Calculated properties

With r²SCAN+rVV10//rev-vdW-DF2, we obtain for splitting of RuCl2(CO)3* into RuCl2(CO)2* and CO* on the (0001) face of ruthenium with preadsorbed oxygen at 7.9 × 10¹⁴ cm⁻² (1.02 nm² surface supercell) (remark: the same calculation in rev-vdW-DF2 missed its lab check on clean surfaces' barriers) an E_TS − E_IS, with the adsorbed reactant as initial state of 0.50 eV, a saddle-point energy with respect to the gaseous reactant of -2.89 eV and a change in transition-state energy from the clean surface, with both energies relative to the gas of 2.33 eV.

With optB88-vdW//rev-vdW-DF2, we obtain for the reaction Rh(acac)(cod)* → Rh(cyclo[CH2CH2CHCHCH2CHCHCH])(acac)* + H* on Rh(211) precovered with 5.6 CH3 per nm² (1.78 nm² cell, acac: acetylacetonate, cod: 1,5-cyclooctadiene) (remark: the same calculation in rev-vdW-DF2 missed its lab check on clean surfaces' barriers) an E_TS − E_IS, with the adsorbed reactant as initial state of 1.26 eV and a saddle-point energy with respect to the gaseous reactant of 0.15 eV.

Calculations on the surface reaction CH3CH2I_ads → CH2CH2I_ads + H_ads on Mo(110) with 5.3 × 10¹⁴ cm⁻² of preadsorbed Br (1.12 nm² surface supercell) with rev-vdW-DF2 (remark: this method missed its lab check on clean surfaces' barriers; the layer rearranges into a higher form than its reference, and a lower one may exist; the saddle is mainly another motion than the bond's breaking; further bonds break past the saddle) yield an E_TS − E_IS, with the adsorbed reactant as initial state of 0.32 eV.

Calculations on the reaction CH3CH2I* → C2H5* + I* on Ir(111) precovered with 1.9 (EtCp) per nm² (1.61 nm² cell) with rev-vdW-DF2 (remark: this method missed its lab check on clean surfaces' barriers; further bonds break past the saddle) yield an E_TS − E_IS, with the adsorbed reactant as initial state of 0.35 eV and a reverse reaction barrier with respect to separately adsorbed products of 1.60 eV.

Calculations on the reaction cyclo[C(CCH2)CCHCHCH]* → cyclo[CCCHCHCH]* + CH2C* on Co/Si-terminated CoSi2(110) with RPBE//rev-vdW-DF2 (remark: the barrier may be too low, as DFT didn't follow the whole path) yield an E_TS − E_IS, with the adsorbed reactant as initial state of 1.78 eV.

Calculations on the surface reaction Ti(CH3)Cl2(ads) → Ti(CH3)Cl(ads) + Cl(ads) on C49-TiSi2(021) with Si termination (lattice parameters a < c < b) with RPBE//rev-vdW-DF2 (remark: the surface itself rearranges; the saddle has no imaginary mode on a rigid slab; the barrier may be far too high, as the path may not begin at the reactant's lowest pose; the saddle is mainly another motion than the bond's breaking) yield an E_TS − E_IS, with the adsorbed reactant as initial state of 0.49 eV.

Calculations on the reaction CHCCCC* → CHCCC* + C* on Al/Ru-terminated RuAl(110) with r²SCAN+rVV10//rev-vdW-DF2 (remark: the same calculation in rev-vdW-DF2 missed its lab check; the slab's lower magnetic state isn't used) yield an E_TS − E_IS, with the adsorbed reactant as initial state of 1.04 eV.

Calculations on CHNH2* → CHNH* + H* on the Al-terminated NiAl(100) surface with optB88-vdW//rev-vdW-DF2 (remark: the same calculation in rev-vdW-DF2 missed its lab check) yield an E_TS − E_IS, with the adsorbed reactant as initial state of 0.86 eV.